We ran PBE0 on CeOS in P3m1, No. 156 and found that its theoretical largest eigenvalue gap in the neighborhood of the Fermi level is 1.505 eV and its theoretical highest occupied to lowest unoccupied eigenvalue gap is 1.505 eV.
When a neutral selenium-site vacancy in ZrSeTe in P-6m2, No. 187 (24-atom cell, μi = μi(pure element)) is calculated with LDA (remark: doubtful: it includes the strain energy of another functional's geometry), the ΔEf is 1.95 eV.
We ran PBEsol on nitrogen on the carbon site (next to 3 Nb and 2 Ta) in TaNbC2 in P-6, No. 174 (doped with 5.56% nitrogen) (remark: doubtful: the cells may differ in a second way, such as a distortion that only some of them made, so their differences needn't come from the stated change) and found that its electronic density of states near the Fermi level (within about 0.4 eV) is 0.477 states/eV per atom.
When a (010)-oriented surface of CoFe in Cmmm, No. 65 (15.9-Å-thick slab) is calculated with MEAM (force field), the surface energy σ is 2.20 J/m2.
When indium on the cadmium site in SnCdSe2 in P4/mmm, No. 123 (1 of 8 replaced) is calculated with LDA, the electronic density of states near the Fermi level (within about 0.4 eV) is 0.215 states/eV per atom.
We ran HSE06 on a sheet of Bi2S3 and found that its E_vac − E_CBM is 5.11 eV.
When a (110)-oriented surface of Li2IrGa in F-43m, No. 216 (10.5-Å-thick slab) is calculated with r2SCAN, the electronic density of states near the Fermi level (within about 0.2 eV) is 0.311 states/eV per atom.
When AuCuSnBi in P3m1, No. 156 is calculated with PET-OMat-S (machine-learned potential), the bulk modulus B0 is 70 GPa.
When WTi5C6 in C2/m, No. 12 is calculated with SevenNet-l3i5 (machine-learned potential), the mean atomic volume is 10.3 Å^3/atom.
We ran PBEsol on Ga substituting for Al in wurtzite AlP in P63mc (1 in 18) and found that its substitution energy is 0.38 eV.
When SnSi2 in Cm, No. 8 is calculated with r2SCAN (remark: doubtful), the electronic density of states near the Fermi level (within about 0.4 eV) is 0.062 states/eV per atom.
We ran r2SCAN on a (010)-oriented surface of Pd2SiGe in Pmc21, No. 26 (12.3-Å-thick slab) and found that its surface energy σ is 1.60 J/m2.
When a (100)-oriented surface of MnSeO3 in Pnma, No. 62 (6.0-Å-thick slab) is calculated with r2SCAN (remark: not the ground state), the E_vac − E_CBM is 3.72 eV.
When TiTaAl4 in P2/m, No. 10 is calculated with PBE, the electronic density of states near the Fermi level (within about 0.4 eV) is 0.419 states/eV per atom.
We ran RPBE on luzonite-type InGa3P4 in P-43m, No. 215 and found that its theoretical bandgap energy is 0.97 eV.
We ran PBE on a neutral iron-site vacancy in FeCoNi in P3m1, No. 156 ((0001) biaxial strain ε = +1.5%, 27-atom cell, relative to the pure elements) and found that its ΔEf is 1.53 eV.
We ran HSE06@PBE on the (10-10) surface of wurtzite CdSe in P63mc (7.4 Å film) and found that its theoretical bandgap energy is 2.12 eV. Experimentally, bulk CdSe (P63mc) has a band gap of 1.75 eV (298 K).
When a (010)-oriented surface of TiO2 in Pnma, No. 62 (3.8-Å-thick slab) is calculated with HSE06, the theoretical lowest direct bandgap is 5.188 eV. As measured, bulk TiO2 (anatase, I41/amd) has a smallest direct gap of 3.5 eV.
We ran PET-OMat-S (machine-learned potential) on copper on the cadmium site in ZnCdGeSiO6 in R3, No. 146 (1 of 4 replaced) and found that its substitution energy is 1.57 eV.
When a (010)-oriented surface of Mg3NiC4 in Immm, No. 71 (4.3-Å-thick slab) is calculated with PBE (remark: doubtful: it includes the strain energy of another functional's geometry), the surface energy σ is 0.49 J/m2.
When Zr2NbCN2 in Imm2 is calculated with PET-MAD-S 1.6 (machine-learned potential), the lowest zone-center optical phonon frequency (negative if imaginary) is 146.3 1/cm.
We ran MACE-MPA-0 (machine-learned potential) on the (100) surface of SnGeO4 in Pmn21 (9.2 Å film) and found that its surface energy σ is 1.48 J/m2.
When a (11-20)-oriented surface of In2PSb in P3m1, No. 156 (6.7-Å-thick slab) is calculated with PET-OMat-S+D3(BJ) (machine-learned potential), the surface energy σ is 0.54 J/m2.
We ran PW91 on NiPtAg6Cu8 in Pm, No. 6 (remark: doubtful: it includes the strain energy of another functional's geometry) and found that its excess enthalpy over a mechanical mixture of R3m PtAg3Cu4 and R3m NiAg3Cu4 is -7.812 meV/atom.